According to DFT-r2SCAN, Ag2Te2Se (space group C2/m, No. 12) ([100]–[010] shear strain: +2.4%) (remark: without LO-TO splitting) has a maximum zone-center phonon frequency (no LO-TO splitting) of 187 cm⁻¹.
At the DFT-PBEsol level, In4Co4BiSb3 (space group P-43m, No. 215) (+2% [110] uniaxial strain) (remark: without LO-TO splitting) shows a maximum zone-center phonon frequency (no LO-TO splitting) of 200 cm⁻¹.
According to DFT-r2SCAN, CuPb2As3 (space group Cc, No. 9) ((010) in-plane biaxial strain of +3%, no out-of-plane cell relaxation) (remark: without LO-TO splitting) has a maximum zone-center phonon frequency (no LO-TO splitting) of 203 cm⁻¹.
At the PET-OMat-S (machine-learned potential) level, SnGe5C2 (space group Cmm2, No. 35) (at 4 GPa) (remark: without LO-TO splitting) shows a maximum zone-center phonon frequency (no LO-TO splitting) of 537 cm⁻¹.